First-principles data

LDA on r2SCAN geometries gives the CTB on (111) in BN (boron nitride) (F$\bar{4}$3m) (rotational twin, n-type, carrier concentration 10×10^20 cm^-3) (remark: not checked against measurements) a planar fault energy of 128 mJ/m².